1. AlCNb2 MAX phase [P63/mmc, no. 194], Ni dopant on an Al site (NiAl), 1 out of 8: optB88-vdW (remark: doubtful: it includes the strain energy of another functional's geometry) substitution energy 1.46 eV
2. tetragonal BLa2Pd4Pt2 [I4/mmm, no. 139], Ni dopant on a Pt site (NiPt), 1 out of 8: DFT (PBEsol) substitution energy 1.19 eV
3. Sb4Te3 [R-3m], Ca substituting for Sb (6-fold site), 1 in 16: r²SCAN+SOC substitution energy -3.33 eV
4. Ba4Al5 [P63/mmc], La substituting for Ba (10-fold site), 1 in 16: DFT (PBEsol) substitution energy 0.15 eV
5. cubic Ag5Y [F-43m, no. 216], Pt dopant on an Ag site (PtAg) (6-fold site), 1 out of 20: MS1 (remark: doubtful: it includes the strain energy of another functional's geometry) substitution energy -0.82 eV
6. tetragonal AgPd5Si [P4/mmm, no. 123], Au dopant on a Pd site (AuPd) (12-fold site), 1 out of 20: DFT (PBEsol) substitution energy -0.17 eV
7. NaMgAsO4 [I-4], Mo substituting for As, 1 in 5: DFT (PBEsol) substitution energy -0.47 eV
8. monoclinic ordered W0.5Mo0.5S0.5Te1.5 [Cm, no. 8], I dopant on a Te site (ITe) (site 1 of 3), 1 out of 12: DFT (r2SCAN) (remark: doubtful: it includes the strain energy of another functional's geometry) substitution energy 0.69 eV
9. cubic cadmium peroxide, F dopant on an O site (FO), 1 out of 16: BLYP+D3(BJ) (remark: doubtful: it includes the strain energy of another functional's geometry) substitution energy -1.39 eV
10. NiAs-type AlAs [P63/mmc], Co substituting for Al, 1 in 18: DFT (r2SCAN) substitution energy 0.99 eV
11. monoclinic Al3AsP2 [P21, no. 4], Sn dopant on a P site (SnP) (site 2 of 2), 1 out of 16: WC (remark: doubtful: it includes the strain energy of another functional's geometry) substitution energy 2.72 eV
12. tetragonal Cr5N4Nb3 [P4mm, no. 99], vanadium dopant on a Cr site (site 2 of 5), 1 out of 20: SevenNet-0 (machine-learned potential) substitution energy -0.23 eV
13. Rh3AuZn4 [Pmmm], Ag substituting for Au, 1 in 4: MACE-MPA-0 (machine-learned potential) substitution energy 0.30 eV
14. hexagonal MoNi5 [P-62m, no. 189], W dopant on a Mo site (WMo), 1 out of 6: hybrid DFT (HSE06) substitution energy -0.16 eV
15. hexagonal BPt2 [P63/mmc, no. 194], Ga dopant on a Pt site (GaPt), 1 out of 16: DFT (PBEsol) substitution energy -0.32 eV
16. L10 AuCu [P4/mmm], Mo substituting for Cu, 1 in 16: r²SCAN+rVV10 substitution energy 1.97 eV